Relaxed structures from a DFT study of randomly placed Cl atoms on Si sites in ZrSi2 (Cmcm); 5.9 per 100 lattice sites, or 9% of the Si sites

They can include metastable forms, forms that only their symmetry keeps from distorting, and reference structures, such as a clean host or a free molecule. Many lattices were held, and may come from another functional. Learned potentials proposed many of the starting structures, and made any amorphous part.

A periodic cell (12 Cl, 124 Si and 68 Zr atoms), relaxed in PBEsol with the lattice free:
204
Lattice="-0.0164 -14.7484 -0.0113 3.6812 -0.007 -14.731 14.7585 0.0189 3.6911" pbc="T T T"
Zr 7.383 -13.246 -13.796
Si 7.349 -8.156 -13.801
Si 3.676 -8.076 -13.78
Zr 5.501 -5.823 -13.805
Si 3.679 -3.682 -13.779
Si 7.322 -3.687 -13.798
Si 5.518 -0.819 -13.803
Zr 3.717 -13.241 -13.746
Si 5.669 -11.09 -13.634
Si 5.549 -14.002 -11.968
Si 9.198 -14.011 -11.979
Si 12.898 -13.953 -11.985
Si 3.715 -11.16 -11.981
Si 11 -11.088 -12.022
Zr 12.886 -8.964 -12.007
Zr 9.184 -8.935 -11.983
Si 7.354 -6.584 -11.951
Si 11.052 -6.605 -11.968
Si 3.631 -6.463 -11.986
Cl 12.928 -3.768 -11.978
Si 5.499 -3.679 -11.96
Zr 7.362 -1.568 -11.957
Zr 11.019 -1.575 -11.956
Zr 3.687 -1.532 -11.959
Si 7.401 -11.079 -11.932
Zr 5.481 -8.959 -11.943
Si 14.711 -6.66 -11.938
Si 9.177 -3.706 -11.911
Si 12.722 -11.11 -10.302
Zr 11.025 -13.26 -10.163
Zr 14.748 -13.199 -10.177
Si 16.626 -11.109 -10.175
Si 14.742 -8.263 -10.176
Si 11.058 -8.178 -10.165
Si 12.929 -0.777 -10.151
Zr 3.708 -13.273 -10.127
Zr 7.37 -13.237 -10.125
Si 5.553 -11.131 -10.118
Si 9.205 -11.09 -10.136
Cl 3.604 -8.547 -10.098
Si 7.327 -8.15 -10.122
Zr 5.521 -5.77 -10.109
Zr 9.216 -5.839 -10.093
Zr 16.552 -5.777 -10.108
Zr 12.908 -5.749 -10.082
Si 7.328 -3.684 -10.1
Si 3.679 -3.634 -10.103
Si 5.534 -0.816 -10.109
Si 9.216 -0.814 -10.121
Si 16.619 -0.7 -10.14
Si 10.944 -3.666 -10.006
Si 14.885 -3.571 -10.019
Cl 14.808 -11.152 -8.419
Zr 12.842 -9.077 -8.368
Zr 16.731 -9.094 -8.364
Si 5.522 -13.982 -8.278
Si 9.195 -13.963 -8.302
Si 16.607 -13.954 -8.273
Si 12.898 -13.932 -8.331
Si 7.358 -11.083 -8.291
Si 11.074 -11.115 -8.342
Zr 5.502 -8.986 -8.284
Zr 9.222 -8.963 -8.33
Si 11.121 -6.687 -8.257
Si 7.374 -6.584 -8.273
Si 9.227 -3.66 -8.281
Si 12.91 -3.564 -8.303
Si 16.617 -3.583 -8.261
Zr 3.664 -1.503 -8.267
Zr 7.368 -1.522 -8.282
Zr 11.078 -1.482 -8.26
Zr 14.767 -1.446 -8.271
Si 3.691 -11.139 -8.235
Si 3.689 -6.348 -8.238
Cl 14.718 -6.209 -8.176
Si 5.515 -3.638 -8.242
Cl 14.855 -8.625 -6.657
Si 7.515 -3.658 -6.554
Zr 7.36 -13.24 -6.455
Zr 11.036 -13.215 -6.483
Zr 14.754 -13.177 -6.462
Si 1.81 -11.07 -6.48
Si 9.225 -11.077 -6.488
Si 11.105 -8.344 -6.507
Si 7.374 -8.171 -6.47
Si 3.699 -8.053 -6.502
Zr 12.894 -5.645 -6.453
Si 3.555 -3.65 -6.527
Si 11.083 -3.571 -6.464
Zr 3.67 -13.245 -6.437
Si 5.546 -11.102 -6.423
Si 12.764 -11.094 -6.363
Zr 1.811 -5.804 -6.436
Zr 5.555 -5.758 -6.443
Zr 9.269 -5.785 -6.445
Zr 16.574 -5.654 -6.406
Si 14.764 -3.545 -6.424
Si 1.777 -0.752 -6.422
Si 5.52 -0.806 -6.413
Si 9.231 -0.766 -6.435
Si 16.592 -0.752 -6.411
Si 12.922 -0.678 -6.406
Si 16.741 -11.168 -6.291
Si 3.553 -11.05 -4.763
Si 12.92 -13.808 -4.66
Si 7.514 -11.077 -4.743
Zr 5.53 -8.954 -4.666
Zr 1.849 -8.87 -4.674
Cl 11.105 -6.158 -4.669
Si 5.509 -13.97 -4.596
Si 1.789 -13.933 -4.591
Si 9.214 -13.937 -4.614
Si 16.587 -13.909 -4.602
Si 11.057 -11.067 -4.601
Si 14.73 -11.075 -4.632
Zr 9.21 -8.967 -4.633
Zr 16.594 -8.991 -4.586
Zr 12.943 -8.93 -4.626
Si 3.705 -6.577 -4.597
Si 7.399 -6.627 -4.615
Si 14.718 -6.511 -4.603
Si 1.845 -3.7 -4.587
Si 9.218 -3.626 -4.611
Si 12.973 -3.602 -4.596
Si 16.567 -3.603 -4.587
Zr 3.57 -1.52 -4.576
Zr 7.443 -1.51 -4.605
Zr 11.087 -1.502 -4.557
Zr 14.733 -1.474 -4.57
Cl 5.567 -3.743 -4.542
Si 1.987 -11.003 -2.876
Si 11.204 -3.71 -2.907
Zr 3.636 -13.19 -2.763
Zr 7.406 -13.214 -2.765
Zr 11.054 -13.151 -2.772
Zr 14.767 -13.11 -2.776
Si 9.162 -11.067 -2.78
Cl 5.525 -11.021 -2.783
Si 12.898 -10.98 -2.781
Si 11.035 -8.283 -2.753
Si 7.353 -8.167 -2.773
Si 3.696 -8.144 -2.775
Si 14.755 -8.087 -2.811
Zr 1.832 -5.852 -2.755
Zr 9.247 -5.826 -2.824
Zr 12.902 -5.835 -2.766
Si 7.365 -3.69 -2.775
Si 14.752 -3.674 -2.756
Si 5.522 -0.793 -2.768
Zr 5.525 -5.825 -2.734
Si 1.755 -0.744 -2.747
Si 9.223 -0.744 -2.749
Si 3.51 -3.679 -2.648
Cl 12.723 -0.922 -2.457
Si 11.027 -6.649 -0.95
Cl 9.156 -3.758 -0.959
Si 1.826 -13.97 -0.905
Si 5.519 -13.987 -0.938
Si 9.242 -13.948 -0.924
Si 12.948 -13.052 -0.908
Si 11.047 -11.026 -0.948
Si 14.743 -10.958 -0.897
Zr 5.509 -8.964 -0.905
Zr 1.87 -8.917 -0.908
Zr 9.189 -8.941 -0.926
Zr 12.898 -8.865 -0.945
Si 3.685 -6.605 -0.921
Si 7.366 -6.614 -0.924
Si 14.756 -6.584 -0.911
Si 12.933 -3.818 -0.919
Si 1.804 -3.688 -0.889
Si 5.474 -3.677 -0.949
Zr 10.925 -1.829 -0.923
Zr 14.747 -1.639 -0.893
Zr 3.649 -1.537 -0.923
Zr 7.337 -1.536 -0.91
Si 3.507 -11.085 -0.813
Si 7.499 -11.091 -0.814
Cl 12.674 -0.914 0.591
Si 12.773 -10.971 0.795
Zr 7.361 -13.242 0.909
Zr 11.079 -13.198 0.93
Zr 14.808 -13.02 0.947
Si 5.509 -11.081 0.882
Si 9.221 -11.097 0.92
Si 7.358 -8.15 0.911
Si 11.033 -8.163 0.908
Si 14.774 -8.144 0.922
Zr 12.918 -5.914 0.946
Zr 5.489 -5.837 0.925
Zr 9.202 -5.806 0.93
Si 11.33 -3.777 0.948
Si 7.043 -3.65 0.943
Si 14.757 -3.707 0.946
Si 5.521 -0.811 0.928
Si 9.22 -0.763 0.929
Zr 12.879 -8.917 2.741
Zr 11.182 -1.535 2.733
Si 12.982 -13.898 2.796
Si 11.078 -11.068 2.754
Si 14.754 -6.575 2.769
Si 12.94 -3.7 2.787
Zr 14.748 -1.542 2.796
Cl 14.751 -10.978 2.858

A periodic cell (12 Cl, 124 Si and 68 Zr atoms), relaxed in PBEsol with the lattice free:
204
Lattice="3.6919 -0.015 -14.7539 14.7631 0.0021 3.6874 0.0015 -14.6877 3.6731" pbc="T T T"
Si 3.714 -3.671 -13.818
Si 5.547 -0.757 -13.848
Si 3.708 -11.052 -11.978
Zr 5.495 -8.918 -11.99
Si 3.714 -6.543 -11.995
Cl 7.386 -6.09 -11.964
Si 5.522 -3.624 -11.973
Si 8.946 -3.601 -12.01
Zr 3.716 -1.537 -11.999
Zr 7.354 -1.472 -12.009
Zr 11.035 -1.517 -12.018
Si 9.204 -11.05 -10.178
Si 3.706 -8.133 -10.163
Zr 5.569 -5.776 -10.155
Cl 14.724 -3.666 -10.198
Si 16.625 -0.83 -10.165
Zr 3.679 -13.176 -10.117
Zr 7.365 -13.155 -10.113
Si 5.506 -11.039 -10.111
Si 7.388 -8.29 -10.138
Si 11.102 -8.154 -10.143
Zr 9.2 -5.73 -10.139
Zr 12.884 -5.728 -10.128
Cl 11.068 -3.762 -10.134
Si 3.714 -3.695 -10.13
Si 7.364 -3.596 -10.108
Si 5.521 -0.799 -10.148
Si 9.232 -0.796 -10.132
Si 12.898 -0.821 -10.149
Si 14.971 -11.128 -8.384
Si 10.919 -11.032 -8.395
Si 7.393 -6.658 -8.36
Si 12.931 -13.962 -8.289
Si 5.524 -13.913 -8.288
Si 9.235 -13.911 -8.27
Si 3.702 -11.037 -8.297
Si 7.366 -11.037 -8.28
Zr 5.537 -8.907 -8.297
Zr 9.227 -8.903 -8.296
Zr 12.926 -8.935 -8.318
Zr 16.622 -8.942 -8.304
Si 3.7 -6.593 -8.314
Si 11.092 -6.613 -8.296
Si 14.752 -6.44 -8.259
Si 5.516 -3.696 -8.282
Zr 3.705 -1.606 -8.293
Zr 11.06 -1.551 -8.26
Zr 14.768 -1.596 -8.302
Zr 7.352 -1.532 -8.285
Si 9.087 -3.683 -8.17
Si 16.742 -3.691 -8.185
Si 12.915 -3.664 -7.981
Cl 12.958 -11.056 -6.51
Si 5.526 -11.029 -6.463
Si 3.69 -8.159 -6.476
Si 7.376 -8.175 -6.46
Si 11.088 -8.176 -6.459
Si 14.76 -8.092 -6.503
Zr 5.533 -5.865 -6.502
Zr 9.22 -5.855 -6.488
Si 3.685 -3.73 -6.475
Si 7.342 -3.725 -6.461
Si 16.609 -0.972 -6.487
Zr 7.359 -13.155 -6.42
Zr 14.819 -13.175 -6.426
Zr 3.688 -13.12 -6.444
Zr 11.05 -13.141 -6.446
Si 9.237 -11.03 -6.447
Si 16.614 -11.047 -6.443
Zr 12.916 -5.827 -6.408
Zr 16.639 -5.823 -6.435
Si 11.022 -3.701 -6.439
Si 14.816 -3.704 -6.446
Si 1.863 -0.905 -6.443
Si 5.517 -0.821 -6.45
Si 9.207 -0.805 -6.45
Si 12.923 -0.835 -6.449
Zr 16.621 -8.875 -4.66
Si 5.508 -3.786 -4.667
Si 1.874 -3.721 -4.65
Si 5.486 -13.974 -4.589
Si 12.919 -13.962 -4.615
Si 16.608 -14.007 -4.58
Si 9.23 -13.931 -4.604
Si 3.728 -10.962 -4.619
Si 7.352 -11.021 -4.626
Zr 5.532 -8.873 -4.622
Zr 9.21 -8.884 -4.631
Zr 12.925 -8.925 -4.616
Zr 1.845 -8.845 -4.633
Si 3.687 -6.584 -4.637
Si 7.374 -6.594 -4.643
Si 11.079 -6.609 -4.631
Si 14.763 -6.585 -4.609
Si 9.2 -3.708 -4.635
Si 12.942 -3.674 -4.615
Si 16.634 -3.712 -4.6
Zr 3.687 -1.669 -4.632
Zr 7.38 -1.663 -4.648
Zr 14.757 -1.589 -4.617
Zr 11.048 -1.55 -4.613
Si 10.959 -11.027 -4.518
Si 14.901 -11.03 -4.511
Cl 5.544 -1.083 -2.894
Zr 11.082 -13.174 -2.757
Zr 3.675 -13.121 -2.796
Zr 7.328 -13.14 -2.77
Zr 14.785 -13.138 -2.756
Si 5.537 -10.975 -2.782
Si 9.211 -11.021 -2.8
Si 12.913 -11.041 -2.786
Si 16.654 -10.955 -2.803
Si 1.783 -10.944 -2.801
Si 3.684 -8.159 -2.791
Si 7.381 -8.158 -2.778
Si 11.086 -8.16 -2.791
Si 14.76 -8.157 -2.79
Zr 5.514 -5.879 -2.797
Zr 9.228 -5.861 -2.834
Zr 16.609 -5.852 -2.783
Zr 1.842 -5.829 -2.77
Zr 12.93 -5.821 -2.798
Si 3.672 -3.755 -2.789
Si 7.339 -3.772 -2.809
Si 11.105 -3.704 -2.808
Si 14.8 -3.7 -2.79
Si 1.912 -0.761 -2.764
Si 9.173 -0.788 -2.783
Si 12.917 -0.841 -2.766
Si 9.216 -3.676 -1.259
Si 3.525 -10.968 -1.079
Si 14.853 -10.943 -1.089
Si 5.413 -3.752 -1.055
Si 13.053 -3.675 -1.067
Si 1.905 -13.979 -0.981
Cl 16.619 -13.446 -0.952
Si 7.533 -10.956 -1.044
Si 10.954 -11.01 -1.046
Zr 5.533 -8.896 -0.962
Zr 12.913 -8.882 -0.966
Si 11.082 -6.55 -0.963
Si 1.858 -3.681 -0.954
Zr 7.345 -1.595 -0.998
Zr 11.054 -1.563 -0.968
Zr 3.727 -1.536 -0.971
Si 9.184 -13.908 -0.932
Si 12.945 -13.945 -0.914
Zr 1.816 -8.848 -0.949
Zr 9.243 -8.821 -0.913
Si 3.684 -6.631 -0.906
Si 7.363 -6.57 -0.948
Si 14.75 -6.562 -0.942
Zr 14.814 -1.548 -0.927
Cl 5.552 -13.352 -0.747
Zr 9.207 -5.728 0.836
Zr 11.013 -13.123 0.907
Zr 14.818 -13.121 0.921
Zr 3.632 -13.03 0.937
Si 1.873 -10.988 0.94
Si 9.247 -10.96 0.927
Si 3.681 -8.18 0.891
Si 7.38 -8.109 0.915
Si 11.104 -8.053 0.938
Si 14.725 -8.1 0.909
Zr 1.861 -5.757 0.919
Zr 5.467 -5.764 0.895
Zr 12.947 -5.743 0.883
Cl 7.405 -3.654 0.934
Si 14.81 -3.664 0.87
Si 3.677 -3.593 0.859
Cl 11.041 -3.623 0.908
Si 9.21 -0.793 0.909
Si 12.936 -0.807 0.914
Si 5.539 -0.713 0.885
Zr 7.461 -12.999 0.954
Cl 12.932 -11.057 0.95
Cl 5.529 -10.883 0.985
Si 12.918 -13.958 2.735
Si 11.05 -6.444 2.708
Si 13.24 -3.671 2.745
Si 9.212 -3.65 2.745
Zr 14.829 -1.506 2.745
Si 1.855 -13.873 2.762
Si 9.227 -13.926 2.754
Si 5.541 -13.769 2.816
Zr 5.574 -8.944 2.788
Zr 12.921 -8.93 2.779
Zr 9.268 -8.836 2.785
Si 7.356 -6.57 2.752
Si 14.732 -6.532 2.751
Zr 11.103 -1.539 2.756
Si 10.926 -11.083 2.874
Si 3.534 -11.024 2.913
Si 7.538 -10.992 2.911
Si 14.905 -11.025 2.875
Zr 7.397 -13.155 4.635
Zr 11.081 -13.201 4.612
Zr 14.815 -13.173 4.578
Si 12.974 -11.092 4.552
Cl 11.114 -8.564 4.63
Si 14.722 -8.086 4.601
Zr 12.961 -5.722 4.607
Si 9.236 -11.077 4.697
Si 12.934 -13.931 6.444

A periodic cell (12 Cl, 124 Si and 68 Zr atoms), relaxed in PBEsol with the lattice free:
204
Lattice="3.6903 -0.0077 -14.7713 -14.7471 -0.0098 -3.6893 -3.6793 14.6957 0.0108" pbc="T T T"
Si -9.265 3.65 -17.618
Zr -11.062 1.504 -17.536
Si -11.048 6.539 -17.544
Zr -12.88 8.89 -17.523
Si -11.072 11.019 -17.5
Si -12.885 13.926 -17.51
Si -9.202 0.81 -15.694
Si -5.53 0.773 -15.697
Si -1.84 0.771 -15.708
Si -11.06 3.632 -15.693
Si -3.681 3.656 -15.672
Zr -12.922 5.714 -15.742
Zr -9.246 5.744 -15.684
Zr -5.464 5.796 -15.663
Zr -1.844 5.802 -15.655
Si -11.065 8.037 -15.652
Si -7.376 8.103 -15.692
Si -3.675 8.144 -15.678
Si -12.893 11.023 -15.694
Si -9.221 11.02 -15.678
Si -5.531 11.024 -15.664
Zr -14.747 13.11 -15.695
Zr -7.371 13.143 -15.702
Zr -11.063 13.168 -15.683
Zr -3.674 13.167 -15.66
Cl -7.301 3.704 -15.597
Zr -0.012 1.489 -13.869
Si -11.11 6.391 -13.889
Zr -9.241 8.928 -13.876
Zr -5.55 8.892 -13.853
Zr -1.828 8.901 -13.865
Si -14.656 10.986 -13.853
Si -7.385 11.022 -13.857
Si -3.677 11.02 -13.855
Si 0.035 11.036 -13.858
Si -11.082 11.076 -13.877
Zr -11.064 1.511 -13.844
Zr -7.37 1.526 -13.834
Zr -3.684 1.503 -13.847
Si -12.872 3.602 -13.842
Si 1.794 3.635 -13.847
Si -1.875 3.656 -13.815
Si -7.385 6.621 -13.806
Si -3.691 6.61 -13.822
Si -0.005 6.677 -13.829
Zr -12.845 8.937 -13.843
Si -12.917 13.922 -13.844
Si -9.217 13.904 -13.844
Si -5.532 13.899 -13.847
Si -1.83 13.951 -13.812
Si -9.398 3.638 -13.748
Si -5.372 3.654 -13.7
Si -7.403 3.605 -12.087
Si -1.8 10.966 -12.062
Si -12.891 0.844 -11.961
Si -9.223 0.784 -11.999
Si -5.534 0.764 -12.005
Si -1.841 0.783 -12.012
Si 1.843 0.9 -12.045
Si -11.078 3.621 -11.98
Si -0.004 3.577 -12.042
Zr -12.927 5.713 -11.975
Zr -9.211 5.722 -12.024
Zr -5.539 5.767 -11.986
Zr -1.845 5.77 -11.992
Si -14.697 8.191 -11.962
Si -3.681 8.193 -12.007
Si -7.417 8.278 -12.026
Si 0.03 8.305 -12.021
Cl -11.054 8.524 -11.98
Si -5.521 11.035 -12.011
Si -12.905 11.076 -11.984
Si -9.225 11.082 -12.049
Zr -3.666 13.126 -12.008
Zr -14.75 13.156 -11.994
Zr -11.074 13.172 -11.983
Zr -7.351 13.167 -12.019
Si -3.661 3.656 -11.937
Si -5.664 3.588 -10.307
Si -1.705 3.584 -10.27
Si -3.556 10.944 -10.307
Si -7.511 11.034 -10.337
Zr -7.383 1.493 -10.159
Zr -3.684 1.502 -10.189
Zr 0.007 1.51 -10.167
Si -9.23 3.602 -10.174
Cl -7.381 6.094 -10.173
Cl 0.016 6.085 -10.194
Si -14.727 6.605 -10.176
Si -3.7 6.64 -10.153
Zr -1.804 8.881 -10.168
Zr -5.521 8.96 -10.195
Si -14.77 11.05 -10.161
Cl -1.831 13.416 -10.176
Si -16.579 13.971 -10.156
Zr -11.057 1.513 -10.113
Si -12.852 3.64 -10.136
Si -11.024 6.355 -10.097
Zr -12.884 8.939 -10.136
Zr -9.265 8.941 -10.15
Si -11.049 11.074 -10.099
Si -12.895 13.902 -10.13
Si -9.197 13.887 -10.137
Si -5.484 13.922 -10.134
Si -10.913 3.672 -8.408
Cl -3.738 3.837 -8.434
Si -13.049 11.027 -8.418
Si -9.04 11.017 -8.414
Cl -5.567 10.976 -8.384
Si -1.682 10.958 -8.432
Si -12.915 0.783 -8.262
Si -9.224 0.765 -8.28
Si -5.528 0.761 -8.308
Si -1.856 0.805 -8.314
Si -7.351 3.598 -8.292
Si -0.008 3.601 -8.302
Zr -12.906 5.758 -8.304
Zr -9.151 5.777 -8.274
Zr -5.57 5.779 -8.287
Zr -1.82 5.773 -8.282
Si -11.066 8.034 -8.326
Si -14.735 8.112 -8.285
Si -7.369 8.227 -8.275
Si -3.68 8.194 -8.31
Zr -11.056 13.135 -8.302
Zr -7.371 13.14 -8.297
Zr -3.596 13.073 -8.307
Zr -14.753 13.187 -8.29
Zr -7.394 1.512 -6.457
Zr 0.013 1.498 -6.465
Si -14.799 6.56 -6.456
Si -7.327 6.698 -6.472
Si -3.705 6.7 -6.45
Zr -12.933 8.904 -6.451
Cl -11.09 11.007 -6.486
Si -5.51 13.904 -6.471
Zr -3.688 1.458 -6.442
Zr -11.039 1.583 -6.424
Si -1.805 3.625 -6.423
Cl -12.918 3.675 -6.426
Si -9.231 3.686 -6.444
Si -5.688 3.687 -6.394
Si -11.052 6.563 -6.438
Zr -9.199 8.94 -6.447
Zr -1.784 8.937 -6.442
Zr -5.563 9.029 -6.428
Si -14.691 11.036 -6.402
Cl -3.566 11.142 -6.379
Si -16.576 13.914 -6.432
Si -12.896 13.908 -6.431
Si -9.215 13.898 -6.449
Si -7.548 11.078 -6.325
Si -3.811 3.633 -4.874
Si 0.012 3.683 -4.906
Zr -1.864 5.782 -4.731
Si -1.815 0.736 -4.61
Si -12.903 0.779 -4.605
Si -9.215 0.78 -4.603
Si -5.547 0.77 -4.609
Si -7.354 3.678 -4.618
Zr -12.899 5.801 -4.594
Zr -5.509 5.817 -4.614
Zr -9.158 5.86 -4.626
Si -14.737 8.107 -4.605
Si -11.068 8.111 -4.599
Si -7.362 8.211 -4.587
Si -3.692 8.234 -4.629
Si -16.59 11.028 -4.596
Zr -11.066 13.12 -4.574
Zr -14.75 13.164 -4.59
Zr -7.36 13.196 -4.567
Zr -3.66 13.176 -4.567
Si -5.635 11.052 -4.454
Si -10.91 3.713 -4.43
Si -13.019 11.005 -4.446
Si -9.111 11.036 -4.427
Si -1.676 11.036 -4.438
Si -14.795 3.693 -4.344
Si -9.043 3.708 -2.85
Zr -7.357 1.528 -2.755
Zr -11.049 1.551 -2.776
Zr -3.703 1.566 -2.792
Zr -0.001 1.639 -2.754
Cl -1.837 3.524 -2.829
Si -5.544 3.636 -2.763
Cl -3.589 5.934 -2.776
Si -11.043 6.551 -2.754
Si -7.325 6.605 -2.756
Si -11.076 10.996 -2.764
Si -3.675 11.041 -2.768
Si -12.901 13.91 -2.758
Si -9.223 13.893 -2.76
Zr -12.919 8.857 -2.717
Zr -9.212 8.871 -2.73
Zr -5.526 8.928 -2.737
Zr -1.818 8.925 -2.738
Si -7.358 11.033 -2.692
Si -5.509 13.906 -2.743
Si -1.835 0.783 -0.939
Si -3.671 8.221 -0.906
Si -5.5 11.047 -0.887
Zr -3.669 13.193 -0.896
Si -3.835 3.633 -0.753
Zr -1.883 5.775 -0.849
